CuAu-I ordered InGaAs2 [P-4m2] (+3% uniaxial strain along [110], other dimensions held) was studied in DFT (PBEsol) (remark: without LO-TO splitting), where its highest zone-center phonon equals 228 cm-1.